Computed values

Task: estimate the r²SCAN result for Mn at the symmetric Σ5 (310)[001] tilt GB in Mo (bcc) (Mo-site substitution, solute areal density 1.27 nm⁻²).
Answer: minimum Mn-Mo distance 2.52 Å, net atomic charge of the Mn solute from Bader analysis 0.16 e and grain boundary expansion relative to the clean boundary, measured along the boundary normal -0.02 Å